Within GGA-PBEsol, delta-WN is found to have an electronic density of states near the Fermi level (within about 0.2 eV) of 0.503 states/eV per atom, an avg. Fermi velocity vF of 7.194 10⁵ m/s, a modulus of rigidity (Hill average) of 182.8 GPa, a Young's modulus E in the Hill approximation of 477.0 GPa, a single-crystal elastic constant C11 of 693.1 GPa and a single-crystal elastic constant C12 of 206.9 GPa. As measured, WN (phase not stated) has a Young's modulus of 390 GPa (single crystal). Ni3Fe (I4/mmm) was studied in GGA-PBE, where its electronic density of states near the Fermi level (within about 0.2 eV) equals 0.972 states/eV per atom, its avg. Fermi velocity vF equals 2.469 10⁵ m/s, its degree of spin polarisation around EF equals -68.14 % and its largest on-site spin moment equals 2.792 Bohr magnetons. In experiments on Ni3Fe (Cu3Au type, Pm-3m), the ordered moment is 2.99 μB (for Fe, ordered state). Within GGA-PBEsol, CoNi2Cu3 (Cm) is found to have an electronic density of states near the Fermi level (within about 0.2 eV) of 1.315 states/eV per atom, a degree of spin polarisation around EF of -71.80 % and a largest on-site spin moment of 1.600 Bohr magnetons. Within GGA-PBE, Sn2FeNbO6 (P4/mmm) (at 6 GPa) is found to have an electronic density of states near the Fermi level (within about 0.2 eV) of 0.335 states/eV per atom, a degree of spin polarisation around EF of -66.02 % and a largest on-site spin moment of 2.166 Bohr magnetons. NbAlN2 (P3m1) was studied in GGA-PBEsol, where its electronic density of states near the Fermi level (within about 0.2 eV) equals 0.434 states/eV per atom and its avg. Fermi velocity vF equals 3.090 10⁵ m/s. Within r2SCAN meta-GGA, FeCo7 (P4/mmm) is found to have an electronic density of states near the Fermi level (within about 0.2 eV) of 0.668 states/eV per atom, a degree of spin polarisation around EF of -64.03 % and a largest on-site spin moment of 2.814 Bohr magnetons. BAlNSb (Pmm2) was studied in GGA-PBEsol, where its electronic density of states near the Fermi level (within about 0.2 eV) equals 0.284 states/eV per atom. zinc-blende SnGe was studied in r2SCAN meta-GGA, where its electronic density of states near the Fermi level (within about 0.2 eV) equals 0.015 states/eV per atom and its energy relative to the P3m1 phase equals -64.66 meV/atom. Sr2CdGaBi4 (I-4m2) was studied in DFT-LDA, where its electronic density of states near the Fermi level (within about 0.2 eV) equals 0.290 states/eV per atom. Within r2SCAN meta-GGA, Cd6SiGeO2 (Imm2) is found to have an electronic density of states near the Fermi level (within about 0.2 eV) of 0.139 states/eV per atom. Within GGA-PBEsol, VMoTe2 (P-3m1) (remark: doubtful) is found to have an electronic density of states near the Fermi level (within about 0.2 eV) of 0.601 states/eV per atom, an avg. Fermi velocity vF of 2.790 10⁵ m/s, a degree of spin polarisation around EF of 81.75 % and a largest on-site spin moment of 1.487 Bohr magnetons. CrFeB2 (I41md) was studied in GGA-PBE, where its electronic density of states near the Fermi level (within about 0.2 eV) equals 0.546 states/eV per atom, its degree of spin polarisation around EF equals -16.84 % and its largest on-site spin moment equals 1.559 Bohr magnetons. Within GGA-PBEsol, Zn3Mn (Pm-3m) (on the lattice of Ni3Mn) is found to have an electronic density of states near the Fermi level (within about 0.2 eV) of 0.339 states/eV per atom, an avg. Fermi velocity vF of 4.437 10⁵ m/s, a degree of spin polarisation around EF of 2.80 %, a modulus of rigidity (Hill average) of 121.3 GPa, a Young's modulus E in the Hill approximation of 317.9 GPa and a single-crystal elastic constant C11 of 381.1 GPa. Within LAK, A15 Cr3Ge is found to have an electronic density of states near the Fermi level (within about 0.2 eV) of 0.694 states/eV per atom. Within DFT-LDA, RuCuAl4 (P4/mmm) (+6.75% shear strain between [100] and [001]) is found to have an electronic density of states near the Fermi level (within about 0.2 eV) of 0.346 states/eV per atom. A 2D sheet of FeBiSbTe4 was studied in DFT-LDA, where its electronic density of states near the Fermi level (within about 0.2 eV) equals 1.022 states/eV per atom, its degree of spin polarisation around EF equals -46.61 % and its largest on-site spin moment equals 2.849 Bohr magnetons.